t-Hf0.5Zr0.5O2 (101) slab in vacuum (P42/nmc, 6 cation layers), indexed on a 3.6 × 3.6 × 5.2 Å cell, Hf and Zr in alternate planes, bare, doped with 1 Ce for Hf per 45 Å² cell, dopants in the outermost cation layer | r²SCAN+rVV10 (remark: not checked against measurements) | mean effective coordination number (ECoN) of Ce: 6.6 | ⟨d_bond⟩ of Ce: 2.314 Å | mean QTAIM charge of Ce: 2.39 e | bond-vector change averaged over bonds far from the dopants: 0.00 Å